formula, symmetry, theory, result
BiThTe, "P4/nmm, tetragonal", DFT (r2SCAN), phonon-limited resistivity at 300 K along the best direction 15.91 μΩ cm; ratio of the highest to the lowest resistivity by direction 16.68; phonon-limited resistivity at 77 K by Ziman's formula in r2SCAN 5.01 μΩ cm; rise of the phonon-limited resistivity with temperature at 300 K in r2SCAN 0.34 % per K; Drude lifetime of the electrons at 300 K in r2SCAN 11.8 fs; plasma energy in r2SCAN 4.24 eV
YBC, "Cmcm, orthorhombic", DFT-PBEsol, phonon-limited resistivity at 300 K along the best direction 19.53 μΩ cm; ratio of the highest to the lowest resistivity by direction 1.54; phonon-limited resistivity at 77 K by Ziman's formula 1.61 μΩ cm; rise of the phonon-limited resistivity with temperature at 300 K 0.47 % per K; Drude lifetime of the electrons at 300 K 15.6 fs; plasma energy in PBEsol 3.62 eV
LiPt2, "Fd-3m, cubic", DFT-PBEsol, phonon-limited resistivity at 300 K along the best direction 14.94 μΩ cm; ratio of the highest to the lowest resistivity by direction 1.00; phonon-limited resistivity at 77 K by Ziman's formula 3.05 μΩ cm; rise of the phonon-limited resistivity with temperature at 300 K 0.35 % per K; Drude lifetime of the electrons at 300 K 10.5 fs; plasma energy in PBEsol 5.58 eV
LaCuAl4Ge2, R-3m, DFT-PBEsol, phonon-limited resistivity at 300 K along the best direction 13.60 μΩ cm; ratio of the highest to the lowest resistivity by direction 3.04; phonon-limited resistivity at 77 K by Ziman's formula 2.35 μΩ cm; rise of the phonon-limited resistivity with temperature at 300 K 0.38 % per K; Drude lifetime of the electrons at 300 K 22.2 fs; plasma energy in PBEsol 3.55 eV
ZrSnTe, "P4/nmm, tetragonal", DFT (r2SCAN), phonon-limited resistivity at 300 K along the best direction 26.59 μΩ cm; ratio of the highest to the lowest resistivity by direction 8.45; phonon-limited resistivity at 77 K by Ziman's formula in r2SCAN 6.14 μΩ cm; rise of the phonon-limited resistivity with temperature at 300 K in r2SCAN 0.36 % per K; Drude lifetime of the electrons at 300 K in r2SCAN 27.9 fs; plasma energy in r2SCAN 2.16 eV
CoPtO2, R-3m, DFT-PBEsol, phonon-limited resistivity at 300 K along the best direction 2.70 μΩ cm; ratio of the highest to the lowest resistivity by direction 922.91; phonon-limited resistivity at 77 K by Ziman's formula 0.68 μΩ cm; rise of the phonon-limited resistivity with temperature at 300 K 0.36 % per K; Drude lifetime of the electrons at 300 K 56.7 fs; plasma energy in PBEsol 4.62 eV
Mo7Mn, "Im-3m, cubic", DFT-PBEsol, phonon-limited resistivity at 300 K along the best direction 9.74 μΩ cm; mean spin polarisation of a current that phonons alone scatter -52 %; size of the mean spin polarisation of a current that phonons alone scatter 52 %; largest spin polarisation along any direction of a current that phonons alone scatter 52 %
CaTaN2, "R-3m, rhombohedral", DFT (r2SCAN), phonon-limited resistivity at 300 K along the best direction 53.61 μΩ cm; ratio of the highest to the lowest resistivity by direction 1.84; phonon-limited resistivity at 77 K by Ziman's formula in r2SCAN 10.62 μΩ cm; rise of the phonon-limited resistivity with temperature at 300 K in r2SCAN 0.388 % per K; Drude lifetime of the electrons at 300 K in r2SCAN 2.7 fs; plasma energy in r2SCAN 5.35 eV
MgIr4GaAl2, "P4/mmm, tetragonal", DFT-PBEsol, phonon-limited resistivity at 300 K along the best direction 1.97 μΩ cm; ratio of the highest to the lowest resistivity by direction 1.08; phonon-limited resistivity at 77 K by Ziman's formula 0.31 μΩ cm; rise of the phonon-limited resistivity with temperature at 300 K 0.38 % per K; Drude lifetime of the electrons at 300 K 76.5 fs; plasma energy in PBEsol 5.57 eV
LiB, P63/mmc, DFT-PBEsol, phonon-limited resistivity at 300 K along the best direction 5.23 μΩ cm; ratio of the highest to the lowest resistivity by direction 8.67; phonon-limited resistivity at 77 K by Ziman's formula 1.28 μΩ cm; rise of the phonon-limited resistivity with temperature at 300 K 0.42 % per K; Drude lifetime of the electrons at 300 K 16.7 fs; plasma energy in PBEsol 4.79 eV
LiSn, "P4/mmm, tetragonal", DFT-PBEsol, phonon-limited resistivity at 300 K along the best direction 6.45 μΩ cm; ratio of the highest to the lowest resistivity by direction 2.13; phonon-limited resistivity at 77 K by Ziman's formula 1.47 μΩ cm; rise of the phonon-limited resistivity with temperature at 300 K 0.354 % per K; Drude lifetime of the electrons at 300 K 8.1 fs; plasma energy in PBEsol 8.78 eV
PtCdIn, "I4/mmm, tetragonal", DFT-PBEsol, phonon-limited resistivity at 300 K along the best direction 8.81 μΩ cm; ratio of the highest to the lowest resistivity by direction 1.01; resistivity at 300 K of a square wire 8 nm wide 20.1 μΩ cm
SrLaSe2, "P4/nmm, tetragonal", DFT-PBEsol, phonon-limited resistivity at 300 K along the best direction 27.74 μΩ cm; ratio of the highest to the lowest resistivity by direction 23.85; resistivity at 300 K of a square wire 8 nm wide 48.7 μΩ cm
Zr3Ti3NiTe2, "P-62m, hexagonal", DFT-PBEsol, phonon-limited resistivity at 300 K along the best direction 24.43 μΩ cm; ratio of the highest to the lowest resistivity by direction 14.15; phonon-limited resistivity at 77 K by Ziman's formula 9.22 μΩ cm; rise of the phonon-limited resistivity with temperature at 300 K 0.37 % per K; Drude lifetime of the electrons at 300 K 11.9 fs; plasma energy in PBEsol 2.53 eV
Li2PdPt, "P63/mmc, hexagonal", DFT-PBEsol, phonon-limited resistivity at 300 K along the best direction 3.18 μΩ cm; ratio of the highest to the lowest resistivity by direction 3.66; resistivity at 300 K of a square wire 8 nm wide 7.8 μΩ cm
PbNbSe2, "P-6m2, hexagonal", DFT-PBEsol, phonon-limited resistivity at 300 K along the best direction 27.08 μΩ cm; ratio of the highest to the lowest resistivity by direction 3.61; phonon-limited resistivity at 77 K by Ziman's formula 6.83 μΩ cm; rise of the phonon-limited resistivity with temperature at 300 K 0.354 % per K; Drude lifetime of the electrons at 300 K 8.1 fs; plasma energy in PBEsol 4.13 eV
ScAu2, "I4/mmm, tetragonal", DFT-PBEsol, phonon-limited resistivity at 300 K along the best direction 9.21 μΩ cm; ratio of the highest to the lowest resistivity by direction 1.19; resistivity at 300 K of a square wire 8 nm wide 22.9 μΩ cm
C15 YPt2, -, DFT-PBEsol, phonon-limited resistivity at 300 K along the best direction 53.72 μΩ cm; ratio of the highest to the lowest resistivity by direction 1.00; phonon-limited resistivity at 77 K by Ziman's formula 12.26 μΩ cm; rise of the phonon-limited resistivity with temperature at 300 K 0.34 % per K; Drude lifetime of the electrons at 300 K 6.6 fs; plasma energy in PBEsol 3.72 eV
Li2PtH2, "I4/mmm, tetragonal", DFT (r2SCAN), phonon-limited resistivity at 300 K along the best direction 6.23 μΩ cm; ratio of the highest to the lowest resistivity by direction 27.31; phonon-limited resistivity at 77 K by Ziman's formula in r2SCAN 1.80 μΩ cm; rise of the phonon-limited resistivity with temperature at 300 K in r2SCAN 0.401 % per K; Drude lifetime of the electrons at 300 K in r2SCAN 28.6 fs; plasma energy in r2SCAN 4.32 eV
LiThSb, "I4/mmm, tetragonal", DFT-PBEsol, phonon-limited resistivity at 300 K along the best direction 31.05 μΩ cm; ratio of the highest to the lowest resistivity by direction 1.23; phonon-limited resistivity at 77 K by Ziman's formula 5.72 μΩ cm; rise of the phonon-limited resistivity with temperature at 300 K 0.36 % per K; Drude lifetime of the electrons at 300 K 15.3 fs; plasma energy in PBEsol 3.10 eV
SrCoRuAs2, "I-4m2, tetragonal", DFT-PBEsol, phonon-limited resistivity at 300 K along the best direction 36.66 μΩ cm; ratio of the highest to the lowest resistivity by direction 1.30; phonon-limited resistivity at 77 K by Ziman's formula 7.03 μΩ cm; rise of the phonon-limited resistivity with temperature at 300 K 0.36 % per K; Drude lifetime of the electrons at 300 K 11.2 fs; plasma energy in PBEsol 3.32 eV
Ni3Cd2S2, "R-3m, rhombohedral", DFT-PBEsol, phonon-limited resistivity at 300 K along the best direction 12.40 μΩ cm; ratio of the highest to the lowest resistivity by direction 2.95; phonon-limited resistivity at 77 K by Ziman's formula 2.58 μΩ cm; rise of the phonon-limited resistivity with temperature at 300 K 0.37 % per K; Drude lifetime of the electrons at 300 K 22.0 fs; plasma energy in PBEsol 3.74 eV
breithauptite (NiSb), "P63/mmc, hexagonal", DFT-PBEsol, phonon-limited resistivity at 300 K along the best direction 7.91 μΩ cm; ratio of the highest to the lowest resistivity by direction 1.30; phonon-limited resistivity at 77 K by Ziman's formula 1.45 μΩ cm; rise of the phonon-limited resistivity with temperature at 300 K 0.36 % per K; Drude lifetime of the electrons at 300 K 14.0 fs; plasma energy in PBEsol 6.38 eV
PrRh2Si2, I4/mmm, DFT (r2SCAN), phonon-limited resistivity at 300 K along the best direction 16.14 μΩ cm; ratio of the highest to the lowest resistivity by direction 1.98; phonon-limited resistivity at 77 K by Ziman's formula in r2SCAN 2.95 μΩ cm; rise of the phonon-limited resistivity with temperature at 300 K in r2SCAN 0.387 % per K; Drude lifetime of the electrons at 300 K in r2SCAN 11.3 fs; plasma energy in r2SCAN 4.24 eV
Ru3B5, P-6m2, DFT (r2SCAN), phonon-limited resistivity at 300 K along the best direction 10.81 μΩ cm; ratio of the highest to the lowest resistivity by direction 2.30; phonon-limited resistivity at 77 K by Ziman's formula in r2SCAN 1.06 μΩ cm; rise of the phonon-limited resistivity with temperature at 300 K in r2SCAN 0.439 % per K; Drude lifetime of the electrons at 300 K in r2SCAN 22.8 fs; plasma energy in r2SCAN 4.01 eV
ThSbSe, "P4/nmm, tetragonal", DFT-PBEsol, phonon-limited resistivity at 300 K along the best direction 9.99 μΩ cm; ratio of the highest to the lowest resistivity by direction 15.63; phonon-limited resistivity at 77 K by Ziman's formula 2.80 μΩ cm; rise of the phonon-limited resistivity with temperature at 300 K 0.35 % per K; Drude lifetime of the electrons at 300 K 16.0 fs; plasma energy in PBEsol 4.59 eV
CoPdAs, "P4/nmm, tetragonal", DFT-PBEsol, phonon-limited resistivity at 300 K along the best direction 18.88 μΩ cm; ratio of the highest to the lowest resistivity by direction 1.49; phonon-limited resistivity at 77 K by Ziman's formula 4.08 μΩ cm; rise of the phonon-limited resistivity with temperature at 300 K 0.35 % per K; Drude lifetime of the electrons at 300 K 30.6 fs; plasma energy in PBEsol 2.75 eV
Li2ZnGe, "P63/mmc, hexagonal", DFT-PBEsol, phonon-limited resistivity at 300 K along the best direction 15.95 μΩ cm; ratio of the highest to the lowest resistivity by direction 5.24; phonon-limited resistivity at 77 K by Ziman's formula 3.29 μΩ cm; rise of the phonon-limited resistivity with temperature at 300 K 0.38 % per K; Drude lifetime of the electrons at 300 K 23.2 fs; plasma energy in PBEsol 3.11 eV
Li2PtGa, "F-43m, cubic", DFT-PBEsol, phonon-limited resistivity at 300 K along the best direction 8.46 μΩ cm; ratio of the highest to the lowest resistivity by direction 1.00; phonon-limited resistivity at 77 K by Ziman's formula 1.45 μΩ cm; rise of the phonon-limited resistivity with temperature at 300 K 0.37 % per K; Drude lifetime of the electrons at 300 K 10.5 fs; plasma energy in PBEsol 7.44 eV
TiGePo, "P4/nmm, tetragonal", DFT-PBEsol, phonon-limited resistivity at 300 K along the best direction 15.45 μΩ cm; ratio of the highest to the lowest resistivity by direction 9.45; phonon-limited resistivity at 77 K by Ziman's formula 2.86 μΩ cm; rise of the phonon-limited resistivity with temperature at 300 K 0.38 % per K; Drude lifetime of the electrons at 300 K 24.7 fs; plasma energy in PBEsol 3.00 eV
Hf2Si, "I4/mcm, tetragonal", DFT-PBEsol, phonon-limited resistivity at 300 K along the best direction 13.35 μΩ cm; ratio of the highest to the lowest resistivity by direction 2.52; resistivity at 300 K of a square wire 8 nm wide 20.8 μΩ cm
CsNi2Sb2, "C2/m, monoclinic", DFT (r2SCAN), phonon-limited resistivity at 300 K along the best direction 39.66 μΩ cm; ratio of the highest to the lowest resistivity by direction 11.01; phonon-limited resistivity at 77 K by Ziman's formula in r2SCAN 13.57 μΩ cm; rise of the phonon-limited resistivity with temperature at 300 K in r2SCAN 0.34 % per K; Drude lifetime of the electrons at 300 K in r2SCAN 9.1 fs; plasma energy in r2SCAN 2.97 eV